DFT results

* Li<sub>2</sub>LuInI<sub>6</sub> in Fm-3m: hybrid DFT (HSE06) calculated lowest direct band-gap energy E<sub>dir</sub> 2.889 eV